First-principles data

zinc blende BeS in F-43m, #216, (110) surface, t_film = 10.3 Å by PET-MAD-S 1.6+D3(BJ) (machine-learned potential) => surface energy γ 0.89 J m-2
ScSbSe2Te in R3m, #160, nanosheet, 1L nanosheet by PBE+D3(BJ) => cleavage energy 0.49 J m-2
Pt4GeSi in C2/m, #12, (100) surface, t_film = 13.3 Å by r2SCAN+SOC => density of electronic states g(E) within roughly 0.2 eV on either side of the Fermi level 0.259 states/eV per atom
MnReSb8 in P1, #1 by r²SCAN (remark: doubtful: it includes the strain energy of another functional's geometry) => excess enthalpy over a mechanical mixture of P-1 ReSb4 and P-1 MnSb4 38.19 meV atom⁻¹